Calculated properties

* a Si vacancy near the interface of Si2N2O on Si(001), 5.2 Å into the Si from interface 1, at a site bonded to 4 Si: HISS (remark: one site in one model; the same calculation in HSE06 missed its lab check) +2/0 trap level above the silicon valence band edge 0.00 eV
* clean Si(100)-p(2×2) with buckled dimers, one impact of a neutral 25 eV N atom, incident at 90° to the surface plane, undeflected path 1.79 and 0.84 Å from Si atoms at the top and 1.4 Å below it, respectively, target temperature 0 K, depth increasing inward from the highest host atom: r2SCAN molecular dynamics (remark: one trajectory, not a mean) slab kinetic energy at 0.5 fs 0.00 eV, slab kinetic energy at 3.9 fs 0.00 eV, slab kinetic energy at 7.3 fs 0.00 eV, slab kinetic energy at 10.6 fs 0.02 eV, slab kinetic energy at 13.9 fs 0.06 eV, slab kinetic energy at 17.1 fs 0.09 eV
* clean β-Si₃N₄(0001) slab, surface Si atom (bonded to 3 N, and to F of the adsorbate; 0.4 Å below the adsorbate-free surface's top heavy atom) beside reacted BF3 (split into BF2 (on N and Si) and F (on Si)), adsorbed at a surface density of 0.67 × 10¹⁴ per cm²: r2SCAN on r2SCAN+rVV10 geometries (remark: the surface is metastable, as it has a lower form; other products may be lower) ground-state partial charge on Si from Bader analysis 3.05 e, Bader charge on core-ionised Si, counting the hole's positive charge 2.99 e
* monoclinic hafnium(IV) oxide, (F_O + Sr_Hf) complex, charge -1, on the O site with 3 Hf at 2.04 to 2.14 Å, atom: F with 2 Hf at 2.07 to 2.20 Å, 1 Sr at 2.30 Å and 3 O at 2.43 to 2.67 Å, part of the defect: HSE06 ΔSCF on r2SCAN geometries (remark: such values missed their lab check, which had only other elements) F 1s core-level shift with respect to F_O in the +1 charge state -0.75 eV
* sapphire (aluminum(III) oxide), (Ca_Al + Mg_Al) complex, charge -1, spin 1/2, about C1 symmetry, nucleus: Al with 6 O at 1.82 to 1.98 Å, 1.92 Å from the atom with the most spin: r2SCAN on HSE06 geometries ²⁷Al quadrupolar coupling constant 3.75 MHz, local spin population from Voronoi analysis -0.007 electrons
* V_O defect in the interface region of Al₂SiO₅ on GaN(0001), 2.4 Å into the amorphous Al2SiO5 from interface 1, the Ga face, (0001), of GaN against Al2SiO5, total charge +1, reaction: among the atoms of Si-H-Si, a step that breaks O-Al, O-Si, O-Al and Si-H and forms O-H, Al-O and Si-Si: r2SCAN meta-GGA (remark: one path at one site in one model; a more direct path may be much lower; the products have a lower arrangement; only H's modes are counted; not checked against measurements) forward-barrier shift from zero-point motion with hydrogen -0.085 eV, ZPE(TS) − ZPE(initial state), D isotope -0.060 eV, ZPVE correction to the reverse reaction barrier with H -0.104 eV, change in reverse barrier height due to zero-point energy, D case -0.074 eV, zero-point energy of the products minus that of the reactants, with hydrogen 0.020 eV, ZPE correction to the reaction energy (D) 0.014 eV
* C-type yttrium sesquioxide, (Si_Y + Vac_O) complex, charge -3, on the Y site with 6 O at 2.25 to 2.33 Å, atom: Y with 5 O at 2.28 to 2.34 Å and 1 Si at 2.82 Å, 2.4 Å from the defect: PBEsol ΔSCF on r2SCAN geometries (remark: such values missed their lab check, which had only other elements) ΔE_B(Y 3d) relative to the same site in the perfect lattice -1.43 eV, Y 3d core-level shift with respect to the site-averaged pristine bulk value -1.36 eV
* NiF₂ (110) surface, reaction Ni* + 2 F* + 2 H2(g) → Ni vacancy + NiH2(g) + 2 HF(g) at a top Ni atom (originally bonded to 5 F), surface unit cell of 1.20 nm²: r2SCAN+rVV10 (remark: this method missed its lab check on which materials etch; another spin state is close in energy) overall reaction energy per removed atom 7.59 eV
* S-doped 3C-SiC (F-43m) with 3.12% of the C sites substituted (1.5×10²¹ cm⁻³), neutral dopants arranged periodically, fixed undoped r2SCAN cell, without spin-orbit interaction: LAK on r2SCAN geometries (remark: the same calculation in HSE06 missed its lab check) calculated ΔE_g (undoped host, same electron density, jellium background) -0.103 eV, electron effective mass from the plasma frequency (undoped host in jellium, same n) 0.414 m_e, Drude plasma frequency of the pristine host with the same electron concentration and a uniform compensating background 3.17 eV
* F diffusion along the fcc-Rh (001) Σ5 twist grain boundary: RPBE (remark: the same calculation in r2SCAN missed its lab check) activation energy Q for diffusion parallel to [310], incl. any defect formation 1.43 eV, activation energy Q for diffusion parallel to [1̄30], incl. any defect formation 1.43 eV, activation energy in the easiest direction minus the bulk value -0.89 eV, activation energy of the triple product sδD_gb minus that of bulk diffusion (easiest direction) -2.14 eV
* ZrO₂ in the polar orthorhombic Pca2_1 structure with Y replacing 12.5% and Si replacing 6.25% of the cations, charge-balanced by vacancies on 3.12% of the O sites, at zero stress, single quasirandom Zr₂₆Y₄Si₂O₆₂ supercell without domain walls, tensor axes: 1 long axis, 3 along P (P = 0 in fluorite): r2SCAN+rVV10 (remark: not checked against measurements) elastic tensor component C44 56 GPa, elastic tensor component C55 58 GPa, elastic tensor component C66 87 GPa
* amorphous indium gallium oxide with an atomic In:Ga ratio of 2:1, O atom (bonded to 2 In and 1 Ga; 3.69 Å from the defect) at interstitial H (charge -1; as a hydroxyl; nearest metals In at 2.6 Å, In at 2.8 Å, In at 2.8 Å, In at 2.8 Å and Ga at 2.8 Å): r2SCAN meta-GGA (remark: such values missed their lab check; a learned potential made the glass; metals trap two of the electrons, and in HSE06 such forms are almost never as stable as charge +1; includes a lasting rearrangement of the glass) ¹⁷O quadrupolar coupling constant C_Q 4.90 MHz, electric field gradient asymmetry parameter 0.71
* beta-Ga2O3 (C2/m), Cd on Ga's site, charge +1, spin 1, on the Ga site with 6 O at a mean 2.00 Å, about Cs symmetry, nucleus: Ga with 4 O at 1.82 to 1.89 Å, 3.33 Å from the atom with the most spin: DD-PBE0 on HSE06 geometries e²qQ/h for ⁶⁹Ga 22.1 MHz, local spin population from Voronoi analysis -0.002 electrons
* Al(iPr-amd) adsorbed on Al/Cu-terminated η2-CuAl(001) (axes b < c < a), iPr-amd: N,N'-diisopropylacetamidinate: rev-vdW-DF2 shortest Al-Al bond length at the adsorbate/surface interface 2.63 Å, minimum bond length from adsorbed-species aluminum to surface copper 2.75 Å, minimum bond length from adsorbed-species nitrogen to surface aluminum 2.06 Å, d(Al–C) in the adsorbate 2.50 Å, d_max(C-C) within the adsorbate 1.53 Å, longest Al–N bond in the adsorbed species 2.13 Å
* reaction SiCl₂F₂* → SiCl₂F* + F* on Si-terminated ZrSi₂(021) (axes c < a < b): optB88-vdW//rev-vdW-DF2 (remark: not checked against measurements) ΔE of reaction with adsorbates at infinite separation -0.90 eV
* amorphous gallium zinc oxide with an atomic Ga:Zn ratio of 5:1, Ga atom (bonded to 5 O; to 4 O without the defect; 3.70 Å from the defect) at an O vacancy (charge +2; the missing O was bonded to 2 Ga and 1 Zn; nearest metals Zn at 2.2 Å, Ga at 2.4 Å, Ga at 2.9 Å, Zn at 3.3 Å and Ga at 3.3 Å): HSE06 on r2SCAN geometries (remark: such values missed their lab check; a learned potential made the glass; includes a lasting rearrangement of the glass) nuclear quadrupole coupling constant C_Q of ⁷¹Ga 11.9 MHz